Compound, Symmetry, Case, Functional, Remark, Result
Y₂SiAt₂, "R3̄m, no. 166", -, r2SCAN+rVV10, -, theoretical E_g (monolayer) 0.30 eV; theoretical lowest single-layer direct bandgap 0.73 eV; theoretical single-layer band gap including spin-orbit interaction 0.00 eV
C22H18CuEr2N2O18, P-1, -, HSE06, 4f levels left out, theoretical E_g (monolayer) 4.03 eV
CaZnPI, "R3̄m, no. 166", -, r2SCAN+rVV10, -, theoretical E_g (monolayer) 1.41 eV; theoretical single-layer band gap including spin-orbit interaction 1.33 eV
Pb₂SeI₂, "R3̄m, no. 166", -, HSE06, -, theoretical E_g (monolayer) 2.15 eV
NbP₂Se₆, "P1, no. 1", -, HSE06, -, theoretical E_g (monolayer) 1.44 eV
NaAgCl₄, "P2₁/c, no. 14", -, HSE06, -, theoretical E_g (monolayer) 2.23 eV
CrTe₂, "Cmce, no. 64", -, r2SCAN+rVV10, -, theoretical E_g (monolayer) 0.00 eV
YSbI₆, "C2, no. 5", -, HSE06, -, theoretical E_g (monolayer) 3.44 eV
AlTe, "P3̄m1, no. 164", -, HSE06, -, theoretical E_g (monolayer) 2.75 eV
LiInCl₄, "C2/m, no. 12", -, HSE06, -, theoretical E_g (monolayer) 5.02 eV
WS₂, "R3m, no. 160", -, r2SCAN+rVV10, -, theoretical E_g (monolayer) 1.96 eV; theoretical single-layer band gap including spin-orbit interaction 1.70 eV
Tl₆TeS₂, "P31m, no. 157", -, r2SCAN+rVV10, -, theoretical E_g (monolayer) 1.74 eV; theoretical lowest single-layer direct bandgap 2.06 eV; theoretical single-layer band gap including spin-orbit interaction 1.47 eV
CaMgP₂Se₆, "R3, no. 146", -, r2SCAN+rVV10, -, theoretical E_g (monolayer) 2.50 eV
InTeI, P21/c, -, HSE06, -, theoretical E_g (monolayer) 2.81 eV
C5H4N2O4Zn, P21/c, -, HSE06, -, theoretical E_g (monolayer) 4.86 eV
BaS₂F₁₀, "C2/c, no. 15", -, HSE06, -, theoretical E_g (monolayer) 6.56 eV
RhSb₃S₈, "R3̄m, no. 166", -, r2SCAN+rVV10, -, theoretical E_g (monolayer) 0.00 eV
BiSbOS₂, "P4/nmm, no. 129", -, HSE06, -, theoretical E_g (monolayer) 0.67 eV
LaI₂F, "P6₃/mmc, no. 194", -, HSE06, -, theoretical E_g (monolayer) 3.78 eV
TaRhTe₂, "P2₁/c, no. 14", -, HSE06, -, theoretical E_g (monolayer) 0.42 eV
P2O3, P21, layer: kind 2 of 2, r2SCAN+rVV10, -, theoretical E_g (monolayer) 3.98 eV; theoretical lowest single-layer direct bandgap 4.01 eV
CdCl₂, "P3̄m1, no. 164", -, HSE06, -, theoretical E_g (monolayer) 5.45 eV
Mn(OH)Br, "C2/m, no. 12", -, r2SCAN+U+rVV10, -, theoretical E_g (monolayer) 3.74 eV
Ba4Se3, R-3m, -, r2SCAN+rVV10, -, theoretical E_g (monolayer) 0.00 eV